First-principles data

* SiMe3Cl adsorbed on dried amorphous SiO2, with strained, exposed Si and 1.4 free OH per nm², molecularly adsorbed at 0.69 per nm²: RPBE-D3//r²SCAN+rVV10 (remark: the same calculation in r2SCAN+rVV10 missed its lab check; one small patch, and a learned potential made the glass; the surface is metastable, as it has a lower form) adsorption energy (negative if bound) -0.66 eV
* CH3NH2 adsorbate on Rh(111): rev-vdW-DF2 (remark: this method missed its lab check) adsorption energy (negative if bound) -1.34 eV, formation energy (against CH4(g), NH3(g) and H2(g)) -0.30 eV
* ZrCp(NMe2)3 adsorbed on Si(100)-(2×1), with one H on each dimer atom, molecularly adsorbed at 0.85 per nm²: ωB97M-V//r²SCAN+rVV10 (remark: not checked against measurements) adsorption energy (negative if bound) -0.82 eV
* SiH2I2 on the bare iridium (111) surface, molecularly adsorbed at 0.98 per nm²: vdW-DF2 (remark: the same calculation in r2SCAN+rVV10 missed its lab check; at best metastable, as a reacted form is lower in r2SCAN+rVV10) adsorption energy (negative if bound) -0.58 eV
* SiH3(NiPr2) on the fully Si–OH terminated 4H-SiC(0001) surface, molecularly adsorbed at 1.02 per nm²: rev-vdW-DF2//r²SCAN+rVV10 (remark: not checked against measurements; an idealized termination) adsorption energy (negative if bound) -0.45 eV
* Al(CH3)Cl2 adsorbate on Mo(321): r²SCAN+rVV10//rev-vdW-DF2 (remark: the same calculation in rev-vdW-DF2 missed its lab check; some starts fell apart, so it may be short-lived) adsorption energy (negative if bound) -3.49 eV, formation energy (against Al(s), CH4(g), HCl(g) and H2(g)) -5.04 eV
* Zr(NMe2)4 adsorbed on chlorinated monoclinic HfO2(-111), with 2.3 terminal Cl and 6.9 bridging Cl per nm², molecularly adsorbed at 0.76 per nm²: ωB97M-V//r²SCAN+rVV10 (remark: not checked against measurements) adsorption energy (negative if bound) -0.86 eV
* SiMe3(NHSiMe3) adsorbed on amorphous Si3N4 with 4.3 NH2 and 4.3 NH per nm², molecularly adsorbed at 0.86 per nm²: ωB97M-V//r²SCAN+rVV10 (remark: not checked against measurements; one small patch, and a learned potential made the glass; the surface is metastable, as it has a lower form) adsorption energy (negative if bound) -0.94 eV
* atomic H adsorbed on fluorinated anatase TiO2(001), with 4.7 terminal F per nm², at an adsorbate coverage of 0.78 per square nanometre: rev-vdW-DF2//r²SCAN+rVV10 (remark: not checked against measurements; a self-trapped state could be lower; the gap nearly closes, so it's sensitive to the cell and method; distant slab atoms move, so it may depend on the cell's size; the real surface's reconstruction is left out) adsorption energy (negative if bound) -2.09 eV, adsorption energy (against half a free H2 molecule) 0.34 eV
* atomic O adsorbed on bare In0.5Ga0.5As(110), coverage 0.69 per nm²: HSE06-D3//r²SCAN+rVV10 (remark: the same calculation in r2SCAN+rVV10 missed its lab check; the alloy is an ordered stand-in; a bond of the surface opens) adsorption energy (negative if bound) -4.31 eV, adsorption energy (against half a free O2 molecule) -1.59 eV
* AsEt3 adsorbed on hydroxylated α-Al2O3(0001), with 15.3 bridging OH per nm², molecularly adsorbed at 0.73 per nm²: ωB97M-V//r²SCAN+rVV10 (remark: not checked against measurements) adsorption energy (negative if bound) -0.77 eV
* Mo(CO)6 on F-terminated monoclinic ZrO2(-111), 18.0 F per nm², molecularly adsorbed at 0.75 per nm²: RPBE-D3//r²SCAN+rVV10 (remark: not checked against measurements; the surface is metastable, as it has a lower form; a bond of the surface opens) adsorption energy (negative if bound) -0.35 eV
* RuO2 adsorbed on Ru(0001) with an C precoverage of 3.9 nm⁻², 1.02 nm² surface supercell: rev-vdW-DF2 (remark: this method missed its lab check on clean surfaces; the search may have missed a lower arrangement of the layer) adsorption energy (negative if bound) -4.67 eV, change in adsorption energy from the clean surface (positive if weaker) 0.36 eV
* AlMe3 adsorbed on bare cubic TaN(100), distorted, molecularly adsorbed at 0.65 per nm²: r²SCAN+rVV10 (remark: this method missed its lab check; the thin slab distorts; counts from the monomer, though the vapour can be largely dimers; the surface is metastable, as it has a lower form) adsorption energy (negative if bound) -2.47 eV
* Hf(MeCp)2Me(OMe) adsorbed on bare α-MoO3(010), molecularly adsorbed at 0.77 per nm²: rev-vdW-DF2//r²SCAN+rVV10 (remark: not checked against measurements; electrons probably enter the slab's conduction band, so it's sensitive to the cell and method; at best metastable, as a reacted form is lower in r2SCAN+rVV10) adsorption energy (negative if bound) -0.98 eV
* CH3CH(CH3)OH on (131)-oriented C54 TiSi2 with a mixed Si/Ti terminating layer (crystal axes chosen so that a < b < c): optB88-vdW//rev-vdW-DF2 (remark: the same calculation in rev-vdW-DF2 missed its lab check) adsorption energy (negative if bound) -1.55 eV, formation energy (against CH4(g), H2O(g) and H2(g)) 0.57 eV
* N(ads) on bare Cu(111), atomic adsorption, at an adsorbate coverage of 1.14 per square nanometre: RPA@PBEsol//r²SCAN+rVV10 adsorption energy (negative if bound) -3.18 eV
* surface-bound AlFI2 on aluminum-terminated Al3Ta(110): RPBE//rev-vdW-DF2 (remark: the same calculation in rev-vdW-DF2 missed its lab check) adsorption energy (negative if bound) -1.73 eV, formation energy (against Al(s), HF(g), HI(g) and H2(g)) -4.68 eV
* NH3 adsorbed on bare ZrN(100), coverage 0.73 per nm², intact: rev-vdW-DF2 (remark: the same calculation in r2SCAN+rVV10 missed its lab check; the program warned about an electronic state) adsorption energy (negative if bound) -0.95 eV
* MoO2Cl2 adsorbed on the clean InP(110) surface, molecularly adsorbed at 0.68 per nm²: rev-vdW-DF2//r²SCAN+rVV10 (remark: the same calculation in r2SCAN+rVV10 missed its lab check) adsorption energy (negative if bound) -1.36 eV
* adsorbed Al(N(CH3)2)Cl2 on the mixed Al–Ni-terminated (110) facet of NiAl: rev-vdW-DF2 (remark: this method missed its lab check) adsorption energy (negative if bound) -2.18 eV, formation energy (against Al(s), CH4(g), NH3(g), HCl(g) and H2(g)) -2.72 eV
* W(CO)6 adsorbed on the clean Cu2O(111) surface, molecularly adsorbed at 0.81 per nm²: r²SCAN+rVV10 (remark: not checked against measurements; the surface is metastable, as it has a lower form; a bond of the surface opens) adsorption energy (negative if bound) -1.37 eV
* CH3CH2NHCH3/NiSi(111) with mixed Ni/Si termination: r²SCAN+rVV10//rev-vdW-DF2 (remark: the same calculation in rev-vdW-DF2 missed its lab check) adsorption energy (negative if bound) -1.80 eV, formation energy (against CH4(g), NH3(g) and H2(g)) 0.94 eV
* SF6 on H-terminated Si0.5Ge0.5(100)-(2×1), with one H per dimer atom, molecularly adsorbed at 0.82 per nm²: r²SCAN+rVV10 (remark: not checked against measurements; one random arrangement of the alloy; at best metastable, as a reacted form is lower in r2SCAN+rVV10) adsorption energy (negative if bound) -0.25 eV
* AlCl2I/RhAl(110) with mixed Al/Rh termination: rev-vdW-DF2 (remark: this method missed its lab check; a pose with a barely broken bond is lower; some starts fell apart, so it may be short-lived) adsorption energy (negative if bound) -2.41 eV, formation energy (against Al(s), HCl(g), HI(g) and H2(g)) -5.31 eV
* Rh(acac)3 adsorbed on Si-terminated MnP-type RhSi(011) (axes b < a < c), acac: acetylacetonate: rev-vdW-DF2 (remark: this method missed its lab check) adsorption energy (negative if bound) -1.70 eV, formation energy (against Rh(s), CH4(g), H2O(g) and H2(g)) 15.02 eV
* H2O on the Si-terminated tetragonal MoSi2(112) surface at an initial O coverage of 7.3 atoms/nm², 1.24 nm² surface supercell: optB88-vdW//rev-vdW-DF2 (remark: the same calculation in rev-vdW-DF2 missed its lab check on clean surfaces; the surface itself rearranges; the layer rearranges into a lower form than its reference; the layer has a lower arrangement that the search missed; may include a further rebuilding of the surface) adsorption energy (negative if bound) -0.76 eV, change in adsorption energy from the clean surface (positive if weaker) -0.34 eV
* HfCp(NMe2)3 adsorbed on Ge(100)-(2×1), with one H on each dimer atom, molecularly adsorbed at 0.78 per nm²: r²SCAN+rVV10 (remark: not checked against measurements) adsorption energy (negative if bound) -0.70 eV
* EtOH adsorbed on bare GaN(10-10), molecularly adsorbed at 1.01 per nm²: r²SCAN+rVV10 (remark: not checked against measurements; at best metastable, as a reacted form is lower in r2SCAN+rVV10) adsorption energy (negative if bound) -1.77 eV